Calculated properties

With HSE06-D3(BJ)//r2SCAN+rVV10, we obtain for the reaction O-H* + Hf(NMe2)4 → O-Hf(NMe2)3* + HNMe2 (Hf(NMe2)4 = tetrakis(dimethylamido)hafnium) at a full inhibitor layer of (dimethylamino)trimethylsilane (bound by SiMe3(NMe2) + H* → SiC3H9* + C2H7N; 0.7 per nm²) on SiOCH, modeled as methylated amorphous SiO2 with 2.8 Si-CH3 and 1.4 OH per nm² (in-plane cell area 1.45 nm²) (remark: not checked against measurements; one patch of a glass that a learned potential made; the slab may have a lower form; the top may be a constrained point on the way into the layer) a transition-state energy referenced to the reactants at infinite separation of -0.38 eV.
With optB88-vdW//r2SCAN+rVV10, we obtain for the reaction HfCl4 → HfCl3* + Cl* at a full inhibitor layer of HCOOH (bound by HCOOH → CHO2* + ½ H2; 7.6 per nm²) on clean ruthenium (0001) surface (in-plane cell area 1.57 nm²) (remark: not checked against measurements; from a constrained structure, not a true saddle; the inhibitors move aside, over an unknown barrier) a transition-state energy referenced to the reactants at infinite separation of 0.27 eV, an activation energy Ea referenced to the adsorbed state of 1.13 eV and a TS energy on the inhibited surface relative to that on the uninhibited surface, each at its best site of 2.52 eV.
Calculations on the reaction N-H* + HfCp(OMe)3 → N-Hf(C5H5)(OMe)2* + MeOH (HfCp(OMe)3 = (cyclopentadienyl)trimethoxohafnium) at a full inhibitor layer of acetic acid (bound by AcOH + NH2* → C2H3O2* + NH3; 4.3 per nm²) on amorphous Si3N4 with 4.3 NH2 and 4.3 NH per nm² (1.16 nm² cell) with rev-vdW-DF2//r2SCAN+rVV10 (remark: not checked against measurements; its edge-sharing tetrahedra may be unusually reactive; one patch of a glass that a learned potential made; the slab has a lower form) yield a transition-state energy referenced to the reactants at infinite separation of 0.86 eV, an activation energy Ea referenced to the adsorbed state of 1.46 eV, a TS energy on the inhibited surface relative to that on the uninhibited surface, each at its best site of 1.23 eV, a reaction energy before product desorption, relative to the separated reactants of 0.81 eV and a reaction energy from the separated reactants to the separated products of 0.85 eV.
With rev-vdW-DF2//r2SCAN+rVV10, we obtain for the reaction Hf(NMe2)4 → C8H23HfN4* + H* (by C-H scission; Hf(NMe2)4 = tetrakis(dimethylamido)hafnium) at a full inhibitor layer of hexamethyldisilazane (bound by SiMe3(NHSiMe3) → Si2C6H18N* + ½ H2; 2.0 per nm²) on clean tungsten (110) surface (in-plane cell area 1.48 nm²) (remark: not checked against measurements; an unconfirmed saddle; the inhibitors move aside, over an unknown barrier) a transition-state energy referenced to the reactants at infinite separation of 0.85 eV, an activation energy Ea referenced to the adsorbed state of 1.41 eV and a TS energy on the inhibited surface relative to that on the uninhibited surface, each at its best site of 3.89 eV.
Calculations on the reaction O-H* + Hf(NMe2)4 → O-Hf(NMe2)3* + HNMe2 (Hf(NMe2)4 = tetrakis(dimethylamido)hafnium) at a full inhibitor layer of acetylacetone (enol) (bound by Hacac + OH* → C5H7O2* + H2O; 3.6 per nm²), less one molecule per cell, on OH-terminated amorphous Al2O3 (7.2 OH nm⁻²) (in-plane cell area 1.11 nm²) with HSE06-D3(BJ)//r2SCAN+rVV10 (remark: not checked against measurements; an unconfirmed saddle; one patch of a glass that a learned potential made; the slab has a lower form) yield a transition-state energy referenced to the reactants at infinite separation of 0.66 eV and an activation energy Ea referenced to the adsorbed state of 1.44 eV.